Computed values

PET-OMat-S (machine-learned potential) run on K₂Y₂SeS₃ (space group Cm) finished: bulk modulus = 40 GPa
PET-MAD-S 1.6+D3(BJ) (machine-learned potential) run on ordered GaBr₀.₇₅Cl₀.₂₅ (space group Cm) (remark: doubtful: it relaxed to a cell whose proportions differ from the given one's by over 8%) finished: bulk modulus = 19 GPa
HSE06 run on lanthanum palladium nickel phosphide (LaPdNiP₂) (space group I4̄m2) finished: bulk modulus = 140 GPa
rVV10 run on Sn2SiS2Se4 (space group P3m1) finished: bulk modulus = 36 GPa
PET-OMat-S (machine-learned potential) run on magnesium cadmium zinc selenide (Mg₂CdZn₂Se₅) (space group R3m) finished: bulk modulus = 48 GPa
SevenNet-0 (machine-learned potential) run on GaGeO₃ (space group P3̄1m) finished: bulk modulus = 106 GPa
PET-OMat-S (machine-learned potential) run on cobalt aluminum carbide (Co₈Al₃C) (space group P422) finished: bulk modulus = 146 GPa
PBEsol run on scandium titanium gallium carbide (Sc₂TiGaC) (space group P4/mmm) finished: bulk modulus = 124 GPa